oxidative addition Co(CH2CHCH2)(CO)2(g) + H2(g) → CoH2(CH2CHCH2)(CO)2(g) | transition-state theory with Eckart tunneling on ωB97M-V//ωB97X-D3(BJ) (remark: this method missed its lab check on rates; may be far slower at low pressure) | log10 of the per-collision reaction probability at 100 °C in the high-pressure limit -7.5 | log10 of the per-collision reaction probability at 200 °C in the high-pressure limit -6.7 | log10 of the per-collision reaction probability at 300 °C in the high-pressure limit -6.1 | log10 of the per-collision reaction probability at 400 °C in the high-pressure limit -5.7